DFT results

ordered Ba0.5Sr0.5TiO3 [Fm-3m] / SCAN (remark: doubtful: it includes the strain energy of another functional's geometry) / energy of mixing from SrTiO3 and BaTiO3 in the I4/mcm structure 8.267 meV/atom